Simulation summary

[r2SCAN+rVV10] adsorbate-free Cu(111), surface Cu atom (bonded to H and 9 Cu; level with the adsorbate-free surface's top heavy atom; one of 3 alike) beside reacted SiH3Cl (split into ClH2Si (on Cu) and H (on Cu)), coverage 1.14 × 10¹⁴ cm⁻² (remark: other products may be lower): Cu-H bond distance = 1.73 Å, min. Cu-Cu bond distance = 2.49 Å, upper end of the Cu–Cu bond-length range = 2.56 Å